{"formula": "As3P", "sg": "R-3m", "xc": "GGA-PBEsol", "a-axis length [Å]": 7.434, "c lattice constant [Å]": 10.00}
{"formula": "(11-20) AlInPSb surface", "sg": "R3m", "case": "slab thickness = 6.4 Å", "xc": "r²SCAN+D3(BJ)", "remark": "doubtful: it includes the strain energy of another functional's geometry", "E_surf [J/m^2]": 0.8}
{"formula": "Ga7Te10", "sg": "R32", "case": "Cl-on-Te substitution (ClTe) (site 2 of 5), 1 out of 20", "xc": "GGA-PBE", "a-axis length [Å]": 14.72, "c lattice constant [Å]": 18.21, "mean dopant-site bond length (CN = 2) [Å]": 2.421, "relative change in mean atomic volume [%]": 0.046}
{"formula": "(11-20) CuLiS surface", "sg": "P6_3/mmc", "case": "slab thickness = 3.9 Å", "xc": "GGA-PBE", "CBM depth below vacuum [eV]": 1.8}
{"formula": "InN", "sg": "F-43m", "case": "(110) surface, 7.1 Å film", "xc": "LDA", "remark": "doubtful: it includes the strain energy of another functional's geometry", "E_surf [J/m^2]": 1.5}
{"formula": "Ag3AuCu8Sn4", "sg": "Cm", "xc": "GGA-PBE", "electronic density of states near the Fermi level (within about 0.4 eV) [states/eV per atom]": 0.297}
{"formula": "CdHgTe3Zn", "sg": "Cm", "xc": "GGA-PBE", "shortest interatomic distance [Å]": 2.675}
{"formula": "orthorhombic Ni2Si", "case": "neutral Si on the Ni site (SiNi) (site 1 of 2), simulation box of 24 atoms", "xc": "GGA-PBEsol", "average displacement of first-nearest-neighbor atoms away from the defect site [Å]": 0.002, "largest atomic shift in the host crystal [Å]": 0.206}
{"formula": "HfO8SnZr2", "sg": "P-42m", "xc": "GGA-PBE", "volume [Å³/atom]": 11}
{"formula": "ZrCuSn2", "sg": "P4/nmm", "case": "(100) surface, 8.3 Å film", "xc": "vdW-DF-C09", "electronic density of states near the Fermi level (within about 0.2 eV) [states/eV per atom]": 0.735}
{"formula": "Pb2S2SeSn", "sg": "P3m1", "case": "neutral Pb vacancy (VPb) (next to 6 S), 24-atom supercell at +1% (0001) epitaxial strain", "xc": "HSE06@PBE", "theoretical largest gap near EF [eV]": 0.699, "theoretical HOMO-LUMO energy gap ΔEHL [eV]": 0.699}
{"formula": "GeSi9", "sg": "P1", "case": "neutral Si vacancy (site 5 of 9), 30-atom cell, Ge-rich", "xc": "GGA-PBEsol", "remark": "doubtful", "defect formation energy [eV]": 3.2}
{"formula": "clausthalite (PbSe)", "case": "(001) slab, slab thickness = 12.4 Å", "measured": "PbSe (Fm-3m): electron affinity = 4.2 eV", "xc": "SCAN", "CBM depth below vacuum [eV]": 3.4}
{"formula": "C3Ge2Si5", "sg": "Cm", "xc": "optB88-vdW", "electronic density of states near the Fermi level (within about 0.4 eV) [states/eV per atom]": 0.111}
{"formula": "(010) O4TiV surface", "sg": "Cmmm", "case": "slab thickness = 6.6 Å", "xc": "GGA-PBE", "E_vac − E_VBM [eV]": 5.3}
{"formula": "Li2MoSiTe6", "sg": "Cm", "case": "Se-on-Te substitution (SeTe) (site 2 of 5), 1 out of 18", "xc": "GGA-PBE", "ΔE_sub [eV]": -0.6}